Computed values

| compound | case | functional | remark | monolayer thickness (from the uncoated surface's top atom to the molecules', not counting H) [Å] |
|---|---|---|---|---|
| unmodified aluminum (111) | ordered monolayer of the phosphonic acid C11H23O3P (R-PO(OH)2 → RPO3H* + ½ H2, R = undec-10-enyl), 4.84 molecules/nm², 1 per cell | rev-vdW-DF2 | this kind of calculation missed its lab check | 14.8 |